Relaxed structures from a DFT study of C on In's site at the In core of the 30° Shockley partial in InP (F-43m)

They can include metastable forms and reference structures, such as a clean host or a free molecule. Learned potentials proposed many of the starting structures, and made any amorphous part.

The defect in the dipole's cell (CIn287P288, charge +2, net moment 1 μB), relaxed in r2SCAN:
576
Lattice="22.3452 -20.4671 0.9988 21.172 20.4671 -0.9253 0 0 16.707" pbc="T T T"
P 13.005 9.795 -0.406
P 27.515 9.776 -0.253
In 29.919 10.616 -0.346
In 15.424 10.662 -0.291
P 15.444 13.239 -0.284
P 17.892 6.394 -0.228
P 25.142 6.375 -0.192
In 20.31 7.232 -0.19
In 27.542 7.226 -0.247
P 20.281 9.788 -0.208
In 22.695 10.632 -0.201
P 22.695 13.188 -0.164
In 25.103 14.035 -0.197
In 17.879 14.059 -0.185
In 25.211 3.823 -0.129
P 17.939 16.622 -0.101
P 25.124 16.59 -0.115
In 20.371 17.478 -0.067
In 15.863 0.441 0.038
In 22.965 0.415 0.024
P 13.524 -0.484 0.143
In 28.024 -2.963 0.239
In 13.551 -3.04 0.295
P 30.535 -7.217 0.394
P 33.006 -3.735 0.391
In 11.18 -6.575 0.485
In 32.951 -6.329 0.486
P 11.229 -4.06 0.497
P 8.744 -7.307 0.619
In 6.345 -3.015 0.74
In 35.434 -2.931 0.865
P 6.382 -0.45 0.871
In 4.047 0.465 0.989
P 42.884 -0.426 1.077
In 40.476 0.433 1.124
P 4.402 2.999 1.246
P 35.602 -0.404 1.309
In 6.857 3.829 1.307
P 6.918 6.387 1.421
In 35.921 3.914 1.546
P 9.97 -0.643 1.636
P 35.971 6.452 1.568
In 9.357 7.202 1.617
P 11.891 2.918 1.72
P 33.534 3.098 1.709
In 31.168 7.227 1.673
P 31.147 9.78 1.715
In 11.791 10.668 1.665
In 14.302 3.825 1.846
P 14.242 6.384 1.764
P 28.769 6.38 1.826
In 16.664 7.241 1.846
P 16.644 9.804 1.809
In 26.31 10.628 1.842
In 28.817 3.83 1.909
P 21.523 6.381 1.906
In 23.933 7.227 1.898
P 23.902 9.782 1.885
In 19.068 10.641 1.876
P 19.081 13.203 1.907
P 26.304 13.183 1.878
In 21.499 14.05 1.931
P 31.294 -0.462 2.001
P 19.186 2.979 1.956
P 26.43 2.967 1.959
In 21.597 3.825 1.973
P 21.551 16.609 2.018
In 23.968 17.469 1.998
P 24.219 -0.437 2.104
In 12.243 0.405 2.146
In 19.361 0.429 2.136
In 26.624 0.418 2.059
In 21.926 -16.619 2.246
P 16.959 -0.427 2.186
P 19.509 -17.482 2.293
P 21.998 -14.061 2.333
In 24.418 -13.212 2.342
In 22.004 -6.387 2.339
P 21.944 -3.831 2.262
In 17.108 -2.981 2.3
In 24.357 -2.989 2.269
In 17.205 -13.181 2.406
P 24.444 -10.652 2.372
P 17.206 -10.632 2.429
In 19.616 -9.786 2.378
In 26.865 -9.81 2.419
P 19.592 -7.232 2.359
P 26.859 -7.248 2.387
In 14.756 -6.409 2.447
P 14.714 -3.852 2.409
P 29.241 -3.841 2.361
In 31.658 -2.969 2.407
In 33.522 0.646 2.36
In 29.278 -6.401 2.465
In 9.962 -3.109 2.479
P 31.724 -10.685 2.56
In 12.379 -9.831 2.563
P 12.362 -7.282 2.607
P 34.163 -7.218 2.601
In 7.537 -6.449 2.716
In 36.597 -6.406 2.822
P 7.559 -3.896 2.779
In 7.81 0.421 2.807
P 36.666 -3.844 2.922
In 39.108 -3.007 3.015
P 2.943 -0.437 3.091
In 0.551 0.436 3.139
P 39.36 -0.458 3.237
In 36.986 0.39 3.354
P 8.128 2.922 3.38
P 37.102 2.967 3.578
In 10.588 3.718 3.747
P 10.579 6.305 3.728
In 34.778 7.285 3.671
In 32.374 3.988 3.813
P 32.355 6.508 3.795
In 12.996 7.208 3.834
P 13.002 9.784 3.771
In 29.939 10.632 3.818
In 27.56 7.237 3.918
P 27.531 9.788 3.917
In 15.428 10.63 3.899
P 15.455 13.195 3.92
P 15.528 2.971 3.972
P 30.04 2.965 3.974
In 17.953 3.826 4.028
In 25.22 3.823 4.043
P 17.883 6.387 3.95
P 25.158 6.378 3.98
In 20.304 7.23 3.988
P 20.279 9.79 3.968
In 22.696 10.639 3.976
P 22.706 13.2 4.013
In 17.88 14.038 4.006
In 25.119 14.053 3.98
In 30.124 0.392 4.126
P 22.822 2.971 4.067
P 17.942 16.597 4.108
P 25.178 16.615 4.062
In 20.364 17.461 4.126
P 27.747 -0.457 4.206
P 20.607 -0.432 4.209
In 15.671 0.425 4.239
In 23.005 0.421 4.189
P 23.119 -17.476 4.331
In 25.545 -16.617 4.339
In 20.731 -2.984 4.346
In 18.322 -16.615 4.396
P 25.623 -14.06 4.434
In 20.804 -13.203 4.431
P 23.211 -7.242 4.437
In 18.386 -6.388 4.45
P 18.329 -3.835 4.381
P 25.569 -3.849 4.38
In 27.983 -3.003 4.419
P 13.229 -0.437 4.37
P 18.393 -14.058 4.476
In 28.05 -13.216 4.502
P 28.088 -10.652 4.518
P 20.816 -10.645 4.464
In 16.009 -9.79 4.528
In 23.231 -9.8 4.458
P 15.983 -7.242 4.52
In 25.628 -6.406 4.464
P 32.991 -3.738 4.548
In 13.48 -2.989 4.476
P 13.608 -10.647 4.625
In 30.515 -9.808 4.63
P 30.532 -7.231 4.568
In 11.119 -6.366 4.669
In 32.949 -6.329 4.661
P 11.062 -3.775 4.689
P 8.742 -7.28 4.79
In 6.429 -3.01 4.911
In 35.453 -2.98 5.012
P 6.71 -0.446 5.001
In 4.259 0.421 5.14
In 33.587 0.658 5.171
P 42.883 -0.447 5.289
In 40.51 0.435 5.36
P 4.432 2.976 5.414
P 35.829 -0.473 5.475
In 6.875 3.807 5.466
P 6.926 6.371 5.587
In 35.96 3.915 5.672
P 35.987 6.454 5.741
In 9.358 7.196 5.787
In 11.789 10.661 5.839
P 11.839 2.883 5.927
P 33.574 3.11 5.873
P 14.227 6.36 5.946
In 31.14 7.299 5.899
P 31.138 9.835 5.914
In 14.272 3.793 6.034
In 28.812 3.837 6.035
P 28.763 6.391 6.006
In 16.652 7.224 6.029
P 16.64 9.789 6.003
In 26.313 10.622 6.014
P 19.194 2.98 6.129
P 26.426 2.969 6.14
In 21.604 3.824 6.146
P 21.529 6.379 6.079
In 23.939 7.223 6.067
P 23.905 9.778 6.058
In 19.065 10.632 6.057
P 19.083 13.194 6.097
P 26.3 13.174 6.057
In 21.501 14.047 6.111
P 31.473 -0.385 6.22
P 21.557 16.607 6.204
In 23.972 17.477 6.164
P 16.986 -0.432 6.286
P 24.173 -0.444 6.314
In 19.384 0.43 6.274
In 26.558 0.419 6.285
In 21.928 -16.613 6.429
P 19.515 -17.478 6.471
P 22.002 -14.057 6.514
In 24.418 -13.201 6.521
P 24.445 -10.644 6.55
P 19.587 -7.232 6.545
In 21.999 -6.391 6.523
P 14.719 -3.853 6.537
P 21.932 -3.836 6.452
P 29.256 -3.826 6.529
In 17.112 -2.984 6.458
In 24.342 -2.996 6.453
In 17.219 -13.176 6.575
P 17.21 -10.628 6.613
In 19.619 -9.785 6.558
In 26.868 -9.804 6.598
P 26.864 -7.242 6.563
In 14.766 -6.406 6.607
In 29.285 -6.393 6.633
In 31.668 -2.923 6.561
In 12.104 0.398 6.566
P 31.724 -10.694 6.737
In 12.381 -9.815 6.703
P 12.366 -7.272 6.701
P 34.158 -7.227 6.775
In 7.537 -6.474 6.906
In 9.928 -3.111 6.919
In 36.594 -6.423 7.009
P 7.53 -3.923 6.998
P 36.652 -3.861 7.107
In 39.092 -3.009 7.205
P 2.97 -0.427 7.204
In 7.671 0.438 7.232
In 0.569 0.434 7.303
P 39.341 -0.456 7.456
In 36.988 0.463 7.537
P 8.085 2.958 7.582
P 9.928 -0.635 7.741
P 37.118 3.008 7.743
In 34.775 7.303 7.831
In 10.557 3.739 7.944
In 32.352 3.942 7.934
P 10.571 6.32 7.909
P 13.003 9.79 7.949
P 32.366 6.472 7.971
In 12.993 7.213 8.012
In 29.923 10.616 8.03
P 15.556 2.975 8.145
P 30.009 3.006 8.143
P 17.893 6.393 8.127
In 27.548 7.23 8.098
P 20.283 9.786 8.146
P 27.517 9.779 8.1
In 15.425 10.646 8.087
In 22.697 10.629 8.15
P 15.446 13.219 8.123
In 30.167 0.462 8.24
P 22.816 2.968 8.25
In 17.968 3.839 8.2
In 25.214 3.821 8.222
P 25.148 6.374 8.162
In 20.312 7.23 8.161
P 22.698 13.186 8.19
In 17.878 14.049 8.19
In 25.106 14.033 8.156
P 25.127 16.588 8.241
P 17.935 16.613 8.3
In 20.368 17.473 8.31
P 20.564 -0.426 8.404
P 27.804 -0.444 8.374
In 15.865 0.441 8.39
In 22.973 0.417 8.398
P 23.126 -17.478 8.509
In 25.555 -16.621 8.505
In 20.715 -2.979 8.53
P 13.526 -0.482 8.496
In 18.353 -16.607 8.579
P 25.625 -14.063 8.604
In 20.811 -13.199 8.611
P 20.822 -10.643 8.642
In 23.236 -9.796 8.638
P 23.218 -7.239 8.615
In 18.374 -6.382 8.632
In 25.635 -6.399 8.639
P 18.308 -3.826 8.564
P 25.578 -3.84 8.556
In 27.991 -2.997 8.583
P 18.401 -14.053 8.652
In 28.056 -13.23 8.671
P 28.086 -10.663 8.694
In 15.995 -9.783 8.705
P 15.964 -7.231 8.703
P 30.521 -7.239 8.743
P 32.96 -3.76 8.71
In 13.553 -3.038 8.65
P 13.583 -10.617 8.801
In 30.512 -9.817 8.807
In 11.182 -6.573 8.844
In 32.937 -6.351 8.834
P 11.23 -4.058 8.852
P 8.747 -7.307 8.982
In 6.348 -3.019 9.093
In 35.403 -3.022 9.177
P 6.384 -0.453 9.23
In 4.05 0.463 9.354
P 42.887 -0.432 9.485
P 35.696 -0.464 9.569
In 40.481 0.427 9.579
P 4.403 2.998 9.604
In 6.857 3.829 9.663
In 35.982 3.927 9.836
P 6.918 6.387 9.779
In 33.524 0.655 9.916
P 35.978 6.457 9.904
P 9.973 -0.643 9.986
P 33.569 3.132 10.033
In 9.357 7.202 9.973
In 11.792 10.665 10.018
P 11.891 2.919 10.073
P 14.243 6.384 10.118
In 31.17 7.232 10.101
P 31.149 9.783 10.107
In 14.302 3.825 10.199
In 28.797 3.862 10.218
P 28.763 6.404 10.189
In 16.665 7.235 10.206
In 23.932 7.227 10.247
P 16.649 9.797 10.179
P 23.903 9.782 10.237
In 19.072 10.636 10.234
In 26.31 10.628 10.195
P 26.306 13.182 10.231
P 19.184 2.978 10.31
P 26.428 2.968 10.32
In 21.594 3.825 10.326
P 21.523 6.379 10.258
P 19.088 13.196 10.273
In 21.506 14.044 10.289
P 31.361 -0.44 10.395
P 21.559 16.603 10.383
In 23.974 17.466 10.355
P 16.956 -0.427 10.542
P 24.231 -0.432 10.49
In 12.244 0.407 10.498
In 19.358 0.428 10.493
In 26.638 0.423 10.477
In 21.935 -16.619 10.612
P 21.948 -3.829 10.624
In 24.362 -2.986 10.636
P 19.517 -17.484 10.662
P 21.999 -14.062 10.696
In 17.218 -13.178 10.746
In 24.419 -13.21 10.699
P 24.444 -10.65 10.73
In 19.62 -9.785 10.731
P 19.594 -7.231 10.715
P 26.858 -7.244 10.741
In 22.007 -6.385 10.698
P 29.232 -3.833 10.706
In 17.108 -2.981 10.657
In 31.649 -2.99 10.737
P 17.209 -10.631 10.781
In 26.865 -9.807 10.773
In 14.757 -6.408 10.806
In 29.278 -6.401 10.809
P 14.714 -3.852 10.766
In 9.964 -3.108 10.834
P 31.723 -10.685 10.92
In 12.38 -9.83 10.928
P 12.362 -7.282 10.968
P 34.156 -7.219 10.953
In 7.539 -6.448 11.074
P 7.562 -3.896 11.133
In 36.573 -6.362 11.202
In 7.818 0.423 11.159
P 36.588 -3.772 11.329
In 39.053 -2.989 11.384
P 2.949 -0.44 11.46
In 0.56 0.436 11.524
P 39.157 -0.425 11.645
P 8.133 2.924 11.734
In 36.752 0.482 11.774
P 37.091 3.008 11.921
In 34.778 7.241 12.026
In 10.592 3.722 12.101
P 10.583 6.309 12.083
P 13.004 9.79 12.126
In 32.378 3.807 12.201
P 32.389 6.359 12.18
In 13 7.212 12.189
In 29.933 10.639 12.192
P 15.527 2.97 12.325
P 29.992 3.013 12.321
P 17.885 6.38 12.306
P 25.147 6.384 12.335
In 20.304 7.226 12.341
In 27.544 7.246 12.279
P 20.284 9.785 12.323
P 27.525 9.796 12.276
In 22.698 10.635 12.329
In 15.424 10.651 12.255
P 15.448 13.225 12.279
In 25.124 14.051 12.333
P 22.816 2.971 12.421
In 17.952 3.821 12.382
In 25.209 3.832 12.396
P 22.713 13.195 12.367
In 17.879 14.053 12.358
P 25.187 16.612 12.415
In 30.279 0.501 12.522
P 17.926 16.616 12.455
In 20.355 17.466 12.475
P 20.6 -0.436 12.568
P 27.893 -0.42 12.592
In 15.665 0.424 12.592
In 22.994 0.421 12.554
P 23.124 -17.475 12.697
In 25.55 -16.613 12.699
P 18.326 -3.843 12.738
P 25.606 -3.823 12.742
In 20.728 -2.989 12.705
P 13.225 -0.438 12.724
In 18.343 -16.608 12.759
P 18.382 -14.056 12.831
P 25.625 -14.055 12.792
In 20.799 -13.198 12.789
P 20.817 -10.641 12.82
In 23.235 -9.79 12.816
P 23.226 -7.23 12.794
In 18.381 -6.398 12.807
In 25.647 -6.385 12.823
In 13.479 -2.99 12.832
In 28.026 -2.973 12.789
In 28.051 -13.211 12.859
P 28.086 -10.646 12.874
In 16.001 -9.811 12.884
P 15.978 -7.26 12.876
P 30.519 -7.223 12.922
P 32.923 -3.767 12.884
P 13.602 -10.687 12.981
In 30.511 -9.803 12.988
In 11.118 -6.367 13.028
In 32.937 -6.358 13.017
P 11.061 -3.776 13.045
P 8.74 -7.275 13.154
In 6.434 -3.006 13.263
In 35.269 -2.834 13.376
P 6.725 -0.444 13.353
In 4.278 0.424 13.493
P 42.818 -0.437 13.64
In 40.429 0.442 13.716
P 4.441 2.979 13.769
In 6.883 3.813 13.819
P 35.124 -0.156 13.894
P 6.932 6.378 13.94
In 35.893 3.766 14.044
P 35.92 6.332 14.1
In 9.364 7.205 14.141
C 33.533 0.728 14.17
P 33.551 2.569 14.215
In 31.16 7.247 14.249
In 11.797 10.673 14.194
P 11.841 2.885 14.281
P 14.229 6.362 14.299
P 16.644 9.791 14.346
P 31.143 9.791 14.262
In 14.274 3.795 14.388
In 28.781 3.861 14.411
P 21.524 6.379 14.434
P 28.756 6.404 14.359
In 16.654 7.225 14.38
In 23.932 7.226 14.425
P 23.901 9.779 14.415
In 19.068 10.634 14.406
In 26.307 10.623 14.373
P 19.088 13.196 14.439
P 26.299 13.175 14.414
P 31.934 -0.141 14.487
P 19.191 2.977 14.483
P 26.411 2.968 14.488
In 21.6 3.824 14.501
In 21.506 14.047 14.458
P 21.563 16.607 14.542
In 23.977 17.478 14.51
P 16.977 -0.438 14.638
In 19.372 0.427 14.627
In 26.589 0.419 14.632
P 24.196 -0.441 14.658
P 19.507 -17.474 14.838
In 21.926 -16.605 14.787
P 21.94 -3.839 14.806
In 17.106 -2.99 14.811
In 24.352 -2.993 14.81
P 22.002 -14.047 14.869
In 17.164 -13.24 14.934
In 24.421 -13.185 14.876
P 24.462 -10.623 14.904
In 19.596 -9.81 14.913
P 19.581 -7.25 14.898
P 26.909 -7.192 14.92
In 21.995 -6.397 14.877
P 14.714 -3.863 14.89
P 29.362 -3.708 14.896
In 12.104 0.399 14.921
P 17.184 -10.679 14.967
In 26.887 -9.767 14.954
In 14.761 -6.418 14.961
In 29.338 -6.312 14.995
In 31.816 -2.81 14.954
P 31.73 -10.682 15.09
In 12.378 -9.837 15.057
P 12.364 -7.291 15.053
P 34.161 -7.211 15.13
In 7.531 -6.463 15.262
In 36.573 -6.328 15.333
In 9.928 -3.108 15.274
P 7.529 -3.915 15.353
P 36.594 -3.732 15.414
In 39.063 -2.966 15.536
P 2.972 -0.425 15.541
In 0.573 0.438 15.624
In 7.678 0.441 15.586
P 39.141 -0.404 15.759
In 36.734 0.507 15.932
P 8.089 2.961 15.936
P 9.93 -0.634 16.099
P 37.08 3.025 16.143
In 34.758 7.258 16.195
In 10.56 3.742 16.297
In 32.382 3.765 16.287
P 10.575 6.324 16.261
P 32.383 6.336 16.278
In 12.996 7.218 16.365
P 15.556 2.975 16.498
P 29.987 3.005 16.487
In 30.299 0.487 16.562
P 22.813 2.967 16.601
In 17.967 3.84 16.553
P 20.557 -0.43 16.748
P 27.888 -0.416 16.679
P 23.13 -17.475 16.856
In 18.325 -16.602 16.936
In 25.558 -16.614 16.854
P 18.303 -3.835 16.914
P 25.607 -3.825 16.906
In 20.71 -2.983 16.878
P 18.383 -14.052 17.01
P 25.63 -14.056 16.954
In 20.798 -13.197 16.963
In 28.06 -13.221 17.021
P 28.093 -10.651 17.045
P 20.82 -10.642 16.994
In 23.237 -9.791 16.99
P 23.229 -7.232 16.966
In 18.367 -6.392 16.982
In 25.648 -6.385 16.992
In 15.984 -9.805 17.058
P 15.959 -7.249 17.053
P 13.575 -10.656 17.15
In 30.517 -9.8 17.156
